SrTiO₃ (perovskite, 8 f.u. cell, 2 Ba in place of Sr, 2 Zr in place of Ti), one special quasirandom structure, stress-free by PBEsol (remark: not checked against measurements) => energy relative to 0.75 perovskite SrTiO3 + 0.25 perovskite BaZrO3 105.1 meV per formula unit